Calculated properties

[r2SCAN+rVV10] Y(0001) on SrF2(111) (fluorite structure): interlayer distance at the interface = 2.37 Å
[r2SCAN+rVV10] Ir(001) on ZrO2(110) (polar orthorhombic hafnia structure): interlayer distance at the interface = 2.06 Å
[r2SCAN+rVV10] Mo(110) on top of scheelite-type CaWO₄(001): interlayer distance at the interface = 1.69 Å
[r2SCAN+rVV10] Co(0001) on top of TiO₂(100) (rutile type): interlayer distance at the interface = 1.46 Å
[r2SCAN+rVV10] V(110) on top of X2 oxyorthosilicate-type Y₂SiO₅(001): interlayer distance at the interface = 1.45 Å
[r2SCAN+rVV10] Ru(0001) on top of rutile-type SnO₂(110): interlayer distance at the interface = 1.72 Å
[r2SCAN+rVV10] Sb(0001) on Al-ended LiAlO2(101) (γ-LiAlO2 structure): interlayer distance at the interface = 2.06 Å
[r2SCAN+rVV10] Ba(110) on LaScO3(100) (orthorhombic perovskite structure): interlayer distance at the interface = 2.46 Å
[r2SCAN+rVV10] Cu(111) on top of B-type pentoxide-type Nb₂O₅(111): interlayer distance at the interface = 1.64 Å
[r2SCAN+rVV10] In(101) on top of fluorite-type CaF₂(110): interlayer distance at the interface = 2.85 Å
[r2SCAN+rVV10] TiAl(101) on top of HfO₂(210) (polar orthorhombic hafnia type): interlayer distance at the interface = 1.91 Å
[r2SCAN+rVV10] Sb(0001) on BaO-ended BaTiO3(001) (cubic perovskite structure): interlayer distance at the interface = 3.72 Å
[r2SCAN+rVV10] Pb(001) on top of TaN(110) (rock salt type): interlayer distance at the interface = 2.41 Å
[r2SCAN+rVV10] Sb(0001) on NaF(110) (rock salt structure): interlayer distance at the interface = 3.00 Å
[r2SCAN+rVV10] Ni(111) on top of antifluorite-type Na₂O(111): interlayer distance at the interface = 2.76 Å
[r2SCAN+rVV10] TiN(001) on top of HfO₂(210) (polar orthorhombic hafnia type): interlayer distance at the interface = 1.97 Å
[r2SCAN+rVV10] TiAl(101) on top of ZrO₂(100) (polar orthorhombic hafnia type): interlayer distance at the interface = 1.37 Å
[r2SCAN+rVV10] Pb(111) on top of GeO₂(0001) (quartz type): interlayer distance at the interface = 3.28 Å
[r2SCAN+rVV10] Al(111) on top of Al-terminated γ-LiAlO2-type LiAlO₂(101): interlayer distance at the interface = 1.78 Å
[r2SCAN+rVV10] CuAu(101) on MgGa2O4(001) (spinel structure): interlayer distance at the interface = 2.94 Å
[r2SCAN+rVV10] Au(111) on Hf-ended SrHfO3(101) (orthorhombic perovskite structure): interlayer distance at the interface = 2.31 Å
[r2SCAN+rVV10] In(101) on top of TiO₂(110) (rutile type): interlayer distance at the interface = 2.10 Å
[r2SCAN+rVV10] NiAl(110) on top of HfO₂(001) (tetragonal zirconia type): interlayer distance at the interface = 2.04 Å
[r2SCAN+rVV10] Al(111) on YOF(0001) (rhombohedral oxyfluoride structure): interlayer distance at the interface = 2.25 Å
[r2SCAN+rVV10] Mo(110) on top of X1 oxyorthosilicate-type La₂SiO₅(100): interlayer distance at the interface = 2.03 Å
[r2SCAN+rVV10] Cu(111) on top of ilmenite-type ZnTiO₃(101̄4): interlayer distance at the interface = 1.48 Å
[r2SCAN+rVV10] Mo(110) on top of zircon-type ScPO₄(100): interlayer distance at the interface = 2.03 Å
[r2SCAN+rVV10] Al3Sc(111) on LaOBr(001) (matlockite structure): interlayer distance at the interface = 3.09 Å
[r2SCAN+rVV10] Ag(111) on top of rutile-type MgF₂(101): interlayer distance at the interface = 2.48 Å
[r2SCAN+rVV10] Zn(0001) on top of orthorhombic perovskite-type SrHfO₃(001): interlayer distance at the interface = 2.42 Å
[r2SCAN+rVV10] Sn(100) on top of TiO2-terminated cubic perovskite-type BaTiO₃(001): interlayer distance at the interface = 2.34 Å
[r2SCAN+rVV10] Ni(111) on top of orthorhombic perovskite-type NaTaO₃(001): interlayer distance at the interface = 1.56 Å